{"formula": "orthorhombic Co3 Cu1 S8 Sn2", "sg": "Imm2, No. 44", "xc": "r2SCAN", "heat of formation [eV atom⁻¹]": -0.5}